DFT results

At the CCSD(T)//ωB97X-D3(BJ) level, the gas-phase electron-impact dissociative ionization MoSCl4 + e⁻ → Cl⁺ + MoSCl3 + 2e⁻ (remark: not checked against measurements; some of this molecule's thresholds have a large triples correction) shows a thermodynamic energy threshold E_thr at 0 K of 15.06 eV. According to r²SCAN+rVV10//rev-vdW-DF2, CHCCHCHC on Ir(111) (remark: the same calculation in rev-vdW-DF2 missed its lab check) has a reaction energy of formation from gaseous CH4 and gaseous H2 of 5.15 eV. According to B2GP-PLYP-D3(BJ)//ωB97X-D3(BJ), the gas-phase EI fragmentation Nb(O)H3 + e⁻ → [Nb(O)H2]⁺ (rearrangement ion) + H + 2e⁻ (remark: not checked against measurements; a ground state's spin is unsure) has a thermodynamic energy threshold E_thr at 0 K of 10.69 eV. At the r2SCAN meta-GGA level, an O atom (bonded to 1 In, 1 Ga and 2 Zn at 1.88 to 2.37 Å) in low-density a-InGaZnO4 (ρ = 5.53 g/cm³) (quenched structure 3, no defects) (remark: such values missed their lab check; a learned potential made the glass; the sign means little, as η is near 1) shows a ¹⁷O C_Q of -3.86 MHz and an EFG tensor asymmetry of 0.97.